r2SCAN+U run on AgNiSO4F in P-1, #2 finished: elastic constant (C44) = 29.6 GPa, elastic constant (C55) = 25.7 GPa, elastic constant (C66) = 41.4 GPa, elastic constant (C14) = -13.9 GPa, elastic constant (C15) = 16.7 GPa, elastic constant (C16) = -21.9 GPa
r2SCAN+rVV10 shifted to the HSE06 gap run on Sr3Te2Se in P-3m1 finished: refractive index at long wavelengths = 2.28, electronic permittivity = 5.21, refractive index at 589 nm = 2.43, birefringence at long wavelengths = 0.005, birefringence at 589 nm = 0.003, onset of direct absorption at 1 per μm = 3.21 eV
r²SCAN run on ZnCa2F8 in P-1, #2 finished: shear modulus = 24.3 GPa, Young's modulus = 65.2 GPa, Poisson ratio = 0.34, density = 3.38 g/cm³, hydrostatic bulk modulus = 66.3 GPa, universal anisotropy index = 2.0
r²SCAN run on AuMo4V5 in P4/mmm, #123 finished: electrons per atom (filled shells, V 3d) = 3.9, band centre from the Fermi level (filled shells, V 3d) = -1.71 eV, electrons per atom (filled shells, Mo 4d) = 5.4, band centre from the Fermi level (filled shells, Mo 4d) = -2.24 eV, electrons per atom (filled shells, Au 5d) = 9.5, band centre from the Fermi level (filled shells, Au 5d) = -5.43 eV
r²SCAN run on Ru2BaBP in I4mm, #107 finished: resistivity times mean free path along worst axis = 59.0 ×10⁻¹⁶ Ω m²
r²SCAN run on Y2InGa3 in Fmmm finished: calculated band gap = 0.0 eV
r²SCAN run on Pt3Co2Cr in Cmmm, #65 finished: resistivity times mean free path along worst axis = 23.0 ×10⁻¹⁶ Ω m², spin polarisation of current = 33 %
r²SCAN run on Sc6AuAl5 in Cmmm finished: mean Bader basin volume (Sc) = 12.3 Å³, mean Bader basin volume (Au) = 29.6 Å³, mean Bader basin volume (Al) = 25.8 Å³
r²SCAN run on Au6Ca2Sr in Immm, #71 finished: unscreened plasma energy of free electrons = 4.37 eV, least unscreened plasma energy over polarisations = 3.94 eV, lowest plasmon = 8.93 eV, plasmonic quality −ε1/ε2 at 633 nm = 0.07, sunlight absorbed by an opaque piece = 46 %, daylight through a 10 nm film = 34 %
r²SCAN run on AgCu4Sr2As3 in P-4m2, #115 finished: unscreened plasma energy of free electrons = 3.27 eV, least unscreened plasma energy over polarisations = 1.68 eV, lowest plasmon = 13.68 eV, sunlight absorbed by an opaque piece = 55 %, daylight through a 10 nm film = 36 %, width of hyperbolic range = 0.17 eV
r²SCAN run on Sc6PTe5 in C2/m, #12 finished: log moment slope with log volume = 6.35, hydrostatic bulk modulus = 63.8 GPa
r²SCAN run on Mg2SrSi2 in I4/mmm, #139 finished: elastic constant (C11) = 119 GPa, elastic constant (C12) = 17.3 GPa, elastic constant (C13) = 29.3 GPa, elastic constant (C33) = 116 GPa, elastic constant (C44) = 46.7 GPa, elastic constant (C66) = 33.8 GPa